{"compound": "CaNi2Al", "space_group": "R-3m", "method": "MS1", "computed band-gap energy [eV]": 0.00}